At the DFT (PBE) level, a neutral S-on-Sn antisite in HfSnS3Se (P3m1) (24-atom cell, from the pure elements) (remark: doubtful: it includes the strain energy of another functional's geometry) shows a formation energy of 2.99 eV.